Simulation summary

Co2Mn3 (C2/m), (100) face, 8.2 Å film / PET-OMat-S (machine-learned potential) / E_surf 2.9 J/m²
ZrTi2Nb6 (C2/m), (100) surface, 9.6 Å film / HSE06 / theoretical band-gap energy 0.0 eV
TiWP2 (P-3m1), neutral Ti-on-W antisite, 36-atom cell / HSE06 / D(E) averaged from about 0.4 eV below to about 0.4 eV above EF 0.365 states/eV per atom
Li3N (P6/mmm) / WC / theoretical largest spacing between adjacent energy levels near the Fermi level 1.022 eV / theoretical gap between the highest occupied and lowest unoccupied levels 1.022 eV; vs experiment: band gap = 2.2 eV (300 K)
SnTa5 (Cmmm), (010) face, 6.8 Å film / HSE06 / theoretical band-gap energy 0.0 eV
Ba3Fe2NbO9 (P-3m1) / PBEsol (remark: doubtful: the average over energy may be far from the value at the Fermi level itself, and can even change the other way) / D(E) averaged from about 0.4 eV below to about 0.4 eV above EF 0.233 states/eV per atom / electron spin polarization in an energy window around EF -46.40 %
BC2CsF8 (P2_1/m) / N12 / theoretical minimum direct band gap 7.154 eV
In2SnSe (I-42d), (110) surface, 6.7 Å film / LDA (remark: doubtful: it includes the strain energy of another functional's geometry) / E_surf 0.5 J/m²